crystal	space group	method	remark	max. atomic moment [μB]	Js [T]	magnetic energy difference ΔE = E_other − EFM (lowest-energy other order) [meV per magnetic atom]
Zn2Fe3GaO8	No. 166	r2SCAN+U	-	4.02	0.00	-10
CuMg2V2O8	No. 14	r²SCAN	the magnetic order is undecided	0.67	0.08	0.0